Simulation summary

monoclinic CuGeF$_{4}$ in No. 15, at 3 gigapascals / DFT-HSE06 / theoretical band gap 3.15 eV
orthorhombic Ge$_{4}$SeTe$_{3}$ in No. 26, ε$_{biax}$ = +3% in the (001) plane, all other strains zero / DFT (LDA) / theoretical band gap 0.42 eV
HfCrRuAl in F-43m, +2.4% biaxial strain in the (111) plane / r2SCANh / theoretical band gap 0.34 eV
triclinic C$_{4}$H$_{8}$N$_{10}$O$_{8}$ in No. 2 / RS-DDH / theoretical band gap 5.17 eV